Crystal & Symmetry & Case & Theory & Average nearest-neighbor distance [Å] & z_max − z_min of the slab's atomic positions [Å] & Minimum atomic pair distance r_min [Å] \\
\hline
rhombohedral CuCrSe2 & No. 160 & (11-20) surface, 5.5 Å thick & LDA & 2.340 & 3.960 & 2.291 \\